DFT results

According to DFT (LDA), B1-phase ZnO with Mg occupying 50% of cation sites (stress-free, one quasi-random Zn24Mg24O48 cell) (remark: the same calculation in r2SCAN+rVV10 missed its lab check) has an energy above the wurtzite phase of -41.7 meV per formula unit. At the DFT (r2SCAN) level, layered hexagonal AlN (layers constrained to be planar) with 25% of the cations replaced by Sc atoms that fill adjacent basal planes one after another (stress-free, Al36Sc12N48 cell) (remark: not checked against measurements) shows an energy above the wurtzite phase of 141.2 meV per formula unit. According to DFT (r2SCAN), cubic (B1) Al0.67Sc0.33N with 2.08% cation-site Ca and 2.08% anion-site O substitution (stress-free, one quasi-random Al31Sc16CaN47O cell) (remark: the same calculation in r2SCAN+rVV10 missed its lab check) has an energy above the wurtzite phase of 157.7 meV per formula unit. According to HSE06 on r2SCAN+rVV10 geometries, h-BN-like AlN with 8.33% B substitution on the cation sublattice, layers constrained to be planar (stress-free, one quasi-random Al44B4N48 cell) (remark: not checked against measurements) has an energy above the wurtzite phase of 271.3 meV per formula unit. According to DFT (PBEsol), h-BN-like Al0.75Sc0.25N with 16.7% Y substitution on the cation sublattice, layers constrained to be planar (stress-free, one quasi-random Al28Sc12Y8N48 cell) (remark: not checked against measurements) has an energy above the wurtzite phase of 79.4 meV per formula unit. At the DFT (PBEsol) level, B1-phase AlN with In occupying 33.3% of cation sites (stress-free, one quasi-random Al32In16N48 cell) (remark: the same calculation in r2SCAN+rVV10 missed its lab check) shows an energy above the wurtzite phase of 469.3 meV per formula unit. According to DFT (PBEsol), layered hexagonal (held flat) AlN with Hf on 8.33% of the cation sites and C on 8.33% of the anion sites (stress-free, one quasi-random Al44Hf4C4N44 cell) (remark: not checked against measurements) has an energy above the wurtzite phase of 153.2 meV per formula unit. At the DFT (PBEsol) level, zinc blende Al0.67Sc0.33N with Ca on 4.17% of the cation sites and Si on 4.17% of the cation sites (stress-free, one quasi-random Al28Sc16Si2Ca2N48 cell) (remark: not checked against measurements) shows an energy above the wurtzite phase of 96.2 meV per formula unit. According to DFT (r2SCAN), zinc-blende-type AlN alloyed with Mg and Hf at cation fractions of 16.7% and 16.7%, respectively (stress-free, one quasi-random Al32Mg8Hf8N48 cell) (remark: not checked against measurements) has an energy above the wurtzite phase of 57.9 meV per formula unit. According to DFT (LDA), magnesium-doped zinc blende ZnO, 25 at.% on the cation sublattice (stress-free, one quasi-random Zn36Mg12O48 cell) (remark: not checked against measurements) has an energy above the wurtzite phase of 20.3 meV per formula unit. According to r2SCAN+rVV10, zinc-blende-type AlN alloyed with Sr and Sn at cation fractions of 4.17% and 4.17%, respectively (stress-free, one quasi-random Al44Sr2Sn2N48 cell) (remark: not checked against measurements) has an energy above the wurtzite phase of 62.5 meV per formula unit. According to r2SCAN+rVV10, layered hexagonal (held flat) GaN with Mg on 16.7% of the cation sites and Ti on 16.7% of the cation sites (stress-free, one quasi-random Ga32Mg8Ti8N48 cell) (remark: not checked against measurements) has an energy above the wurtzite phase of 248.3 meV per formula unit.